{"formula": "La2Pd4InSi3", "sg": "P-4m2", "case": "Au_Pd (site 3 of 3), site fraction 1/16", "xc": "WC", "electronic density of states near the Fermi level (within about 0.4 eV) [states/eV per atom]": 0.568}
{"formula": "Y2Rh5P2", "sg": "P4/mmm", "case": "Te_P, site fraction 1/8", "xc": "r2SCAN+SOC", "electronic density of states near the Fermi level (within about 0.4 eV) [states/eV per atom]": 0.445}